First-principles data

Crystal	Symmetry	Case	Method	Result
Mg₂RhNiSb₂	Ibam	-	DFT-r2SCAN	DOS within ~0.4 eV of EF 0.548 states/eV per atom
Sr₂Pd₄P₃	I4̄m2	(100) surface, 6.3 Å thick film	r2SCAN+rVV10	DOS within ~0.2 eV of EF 0.439 states/eV per atom